Simulation summary

When ordered In₀.₈Ga₀.₂N in No. 166 is calculated with PBEsol, the average volume per atom is 11.9 A^3/atom.
We ran GLLB-SC on Si₂CN₄ in No. 41 (+2.4% biaxial strain in the (001) plane, other dimensions held) and found that its computed band gap Eg is 7.07 eV.
When Mg2ZnO3 in P-3m1 (+1% biaxial strain in the (0001) plane) is calculated with BLYP, the strain energy per atom is 1.603 meV per atom and the mean in-plane stress (negative in compression) is 2.137 GPa.
When ferroelectric caesium dihydrogen phosphate (-2.4% biaxial strain in the (001) plane) is calculated with PBEsol, the computed smallest direct gap is 5.511 eV.
When rock-salt SnSe in Fm-3m is calculated with PBEsol, the a is 5.942 Å, the theoretical density is 6.259 g/cm³, the mean nearest-neighbour (NN) spacing is 2.971 Å, the shortest bond length from Sn to its first coordination sphere is 2.971 Å and the longest Sn bond length in the first coordination shell is 2.971 Å. In the lab, it shows a = 5.99 Å (NaCl type, 298 K). In the lab, SnSe (Pnma) shows a density of 6.179 g/cm³.
We ran PBEsol on In₂Ba₆NF in No. 225 (-3.6% uniaxial strain along [001], other dimensions held) and found that its mean nearest-neighbour (NN) spacing is 2.878 Å, its shortest bond length from Ba to its first coordination sphere is 2.601 Å and its longest Ba bond length in the first coordination shell is 2.842 Å.
We ran LDA on cubic perovskite BiAlO₃ in No. 221 and found that its computed smallest direct gap is 1.926 eV.
We ran HSE06@PBE on ordered PbZr₀.₅Hf₀.₅O₃ in No. 25 (+2% biaxial strain in the (001) plane) and found that its computed smallest direct gap is 3.506 eV.
When ordered In₁.₅Al₀.₅BN₃ in No. 8 is calculated with SCAN, the harmonic average of the effective mass of holes over crystal directions is 0.413 m_e.
We ran r2SCAN+rVV10 on GeSnO2 in Cmc21 and found that its computed smallest direct gap is 2.421 eV.
When Mg15La6Mn8C in Fm-3m is calculated with PBE, the magnetic moment per atom is 0.00 μB/atom.
When B2 ruthenium monosilicide is calculated with PBE, the a is 2.937 Å, the theoretical density is 8.470 g/cm³ and the mean nearest-neighbour (NN) spacing is 2.543 Å. In the lab, it shows a = 2.909 Å (CsCl type) and a density of 8.5 g/cm³ (β, B2).
When SrCaSn2O6 in Fm-3m (at 2.5 GPa) is calculated with optB86b-vdW, the computed band gap Eg is 1.87 eV.
When MgBaB₈ in No. 31 is calculated with MACE-MPA-0 (machine-learned potential), the ΔHf is 0.02 eV/atom.
When fluorite-type magnesium difluoride in No. 225 is calculated with PBEsol, the theoretical density is 3.467 g/cm³, the mean nearest-neighbour (NN) spacing is 2.132 Å, the a is 4.924 Å and the avg. NN distance at the Mg site (8 neighbors) is 2.132 Å. In the lab, MgF2 (P42/mnm) shows a density of 3.18 g/cm³ (Irtran 1).
We ran optB88-vdW on Co₆TiSi₂Ge₄ in No. 187 and found that its average DOS within approximately ±0.4 eV of the Fermi level is 0.764 states/eV per atom.